- Dy2Al3Si2 in C2/m, no. 12: r2SCAN median phonon energy weighted by contribution to the resistivity at 77 K 15 meV
- NbSn2 in Fddd, no. 70: r2SCAN median phonon energy weighted by contribution to the resistivity at 77 K 4.3 meV